crystal & symmetry & case & method & remark & result \\
\hline
Si & - & F_i–Te_Si complex, in its lowest form at each charge & HSE06 hybrid DFT & - & relaxation volume of the defect with charge 0 19.6 Å³ \\
β-N4Si3 & - & N_i, in its lowest form at each charge & HSE06 hybrid DFT & not checked against measurements & relaxation volume ΔV_rel of the +1 charge state, Fermi energy at the valence band edge 11.9 Å³; charge-state +1 relaxation volume, Fermi level pinned to the conduction band edge 14.1 Å³; dE_f/dε_∥ ((001) biaxial strain, tension positive, charge state +1, E_F = E_VBM) -425 meV/%; strain derivative of the defect formation energy for uniaxial stress along [100] (tensile strain positive), charge state +1, E_F at the VBM, minimum over defect orientations -166 meV/%; formation energy change per unit tensile strain under [100] uniaxial stress, highest value over orientations, q = +1, E_F at the valence band maximum -50 meV/% \\
monoclinic ZrO2 & P21/c & interstitial Ru, in the lowest form on its migration path & HSE06 hybrid DFT & a rival form or path lies close; not checked against measurements & relaxation volume ΔV_rel of the +4 charge state, Fermi energy at the valence band edge 12.4 Å³; charge-state +4 relaxation volume, Fermi level pinned to the conduction band edge 10.1 Å³ \\
α-quartz O2Si & - & H_i–N_O complex, in its lowest form at each charge & HSE06 hybrid DFT & not checked against measurements & relaxation volume ΔV_rel of the +1 charge state, Fermi energy at the valence band edge 2.6 Å³; charge-state +1 relaxation volume, Fermi level pinned to the conduction band edge 19.4 Å³ \\